Calculated properties

## LaCoRhP2 (I-4m2)
r²SCAN results
partial DOS of La 5d states at E_F per eV and La atom: 0.61
partial DOS of La 4f states at E_F per eV and La atom: 0.11
partial DOS of Co 3d states at E_F per eV and Co atom: 0.53
partial DOS of Rh 4d states at E_F per eV and Rh atom: 0.42
partial DOS of P 3p states at E_F per eV and P atom: 0.28

## CaPt2Zn2 (I4/mmm, no. 139)
r²SCAN results
modulus of elasticity in shear: 37.3 GPa
Young modulus: 100 GPa
transverse contraction ratio: 0.35
mass per unit volume: 10.2 g/cm³
inverse volume compressibility: 104 GPa
universal anisotropy index (5G_V/G_R + K_V/K_R − 6): 0.19

## Bi2CuO4 (I4/mmm, no. 139)
r2SCAN shifted to the HSE06 gap results
calculated onset energy in excess of the band gap E_g: 0.10 eV
absorption threshold for vertical transitions at α = 10 μm⁻¹: 2.77 eV
α_dir(589 nm): 0.00 per μm
maximum theoretical PV efficiency for a 0.5-micrometer-thick absorber (direct absorption only): 18.0 %

## AuI7 (P-1, no. 2)
r2SCAN+rVV10 results
energy separation ΔE to the next valence band: 0.11 eV

## Cl6Cs3Tl (P21/c, no. 14)
r2SCAN+rVV10 results
band center ε_3p − E_VBM of occupied Cl states: -0.69 eV

## F3H2Hg (P21/m, no. 11)
r2SCAN+rVV10 results
average Bader charge of Hg: 0.76 e
average Bader charge of H: 0.75 e
average Bader charge of F: -0.76 e

## CaZnSiO4·H2O (Cc)
r²SCAN results
magnitude of the Zn quadrupole coupling constant: 10.6 MHz
position of the highest-frequency peak in the zinc NQR spectrum: 3.07 MHz
V_zz(Si): 1.44 ×10²¹ V/m²
EFG asymmetry parameter η at the Si site: 0.95

## Au2Ca3Pb (P4/mmm, no. 123)
HSE06 results
calculated band gap: 0.0 eV

## cubic Ca2Sn (Fm-3m, no. 225)
r²SCAN results
volume per atom: 36 Å³/atom

## SSe3Sn3 (P21/m, no. 11)
r2SCAN+rVV10 results
bulk modulus B_0: 34 GPa

## AuGa2SrZn (I-4m2, no. 119)
r²SCAN results
modulus of elasticity in shear: 25.4 GPa
Young modulus: 67.7 GPa
transverse contraction ratio: 0.33
mass per unit volume: 7.81 g/cm³
inverse volume compressibility: 67.4 GPa
universal anisotropy index (5G_V/G_R + K_V/K_R − 6): 0.37

## Al3FeTi2 (P63/mmc, no. 194)
r²SCAN results
mean Fe spin moment together with the spin it induces in its surroundings: 6.46 μ_B

## NaMnI4 (C2/m)
r2SCAN+U+rVV10 results
average Bader volume per Na atom: 9.6 Å³
average Bader volume per Mn atom: 13.2 Å³
average Bader volume per I atom: 46.5 Å³

## Li2AgPtF8 (Cmmm)
r²SCAN results
calculated band gap: 1.1 eV

## Al2La2Se (R-3m, no. 166)
r2SCAN+rVV10 results
average Bader volume per La atom: 24.5 Å³
average Bader volume per Al atom: 25.4 Å³
average Bader volume per Se atom: 33.6 Å³

## In2Pd2Y (P21/m, no. 11)
r²SCAN results
volume per atom: 21 Å³/atom

## Nb5Ta4V (P4/mmm, no. 123)
r²SCAN results
net magnetic moment μ: 0.0 μ_B/atom

## C36H30As2N2O4Pd (P-1, no. 2)
r2SCAN+rVV10 results
occupation n_2p per C atom: 2.9
band center ε_2p − E_VBM of occupied C states: -4.31 eV
occupation n_4s per As atom: 1.3
band center ε_4s − E_VBM of occupied As states: -10.80 eV
occupation n_4p per As atom: 2.7
band center ε_4p − E_VBM of occupied As states: -3.44 eV

## NiP4W3 (Pm, no. 6)
r²SCAN results
real relative permittivity (n² − k²) at 633 nm: 8.9
imaginary part of the relative permittivity at 633 nm: 21

## CuHf2Pd3 (P4mm, no. 99)
r²SCAN results
imaginary part of the interband dielectric function at 0.5 eV: 58
imaginary part of the interband dielectric function at 0.75 eV: 27
imaginary part of the interband dielectric function at 1 eV: 24
imaginary part of the interband dielectric function at 1.25 eV: 13
imaginary part of the interband dielectric function at 1.5 eV: 7.3
imaginary part of the interband dielectric function at 2 eV: 6.8

## NiFe(BO3)2 (R-3)
r2SCAN+U results
reflectivity (450 nm): 15 %
reflectivity (550 nm): 10 %
reflectivity (633 nm): 10 %
reflectivity (650 nm): 10 %

## LiCdF4 (P-1)
r²SCAN results
volume per atom: 12 Å³/atom

## C23H19N3S2 (C2, no. 5)
r2SCAN+rVV10 results
m*_DOS (electrons): 3.1 m_e
effective density of states at the conduction band edge at 300 K: 1.4e+20 per cm³
spacing of the two lowest CBs: 0.30 eV
hole mass: 18 m_e
DOS effective mass m*_DOS (holes): 14 m_e
effective valence band density of states (300 K): 1.3e+21 per cm³

## BaCaIn2Cl6 (R3)
HSE06 results
calculated minimum direct band gap: 4.16 eV
calculated E_gap with SO coupling: 3.98 eV

## Ca2GaZn6 (P-3m1, no. 164)
r²SCAN results
volume-normalized absorption cross section of a small nanosphere in water (400–700 nm): 15 μm²/μm³
volume-normalized absorption cross section of a small nanosphere in water (700–1350 nm): 2.6 μm²/μm³

## BiInMoO6 (P-31c, no. 163)
r²SCAN results
CBM effective mass: 0.63 m_e

## Ca2InSn5 (Pbam, no. 55)
r²SCAN results
CIELAB lightness: 93
colour parameter a*: -1
b* value: 1
C*: 1

## Ag5Mg7Sr (Imm2, no. 44)
r²SCAN results
nearest-neighbour Ag–Ag distance: 2.81 Å
minimum magnesium–silver bond distance d_min: 2.82 Å
nearest-neighbour Mg–Mg distance: 2.99 Å
minimum strontium–magnesium bond distance d_min: 3.32 Å

## TiFeRuIr (F-43m)
r²SCAN results
CIELAB lightness: 79
colour parameter a*: 3
b* value: -5
C*: 6

## CuPdSb2Sr2 (P-6m2, no. 187)
r2SCAN+rVV10 results
imaginary part of the interband dielectric function at 3 eV: 8.2
imaginary part of the interband dielectric function at 5 eV: 6.2

## Ag3Ba2Sn (Fmmm, no. 69)
r²SCAN results
electronic DOS at the Fermi energy: 0.48 per eV per atom

## Ho3AuO6 (P-1)
HSE06 results
remark: 4f levels left out
calculated band gap: 3.6 eV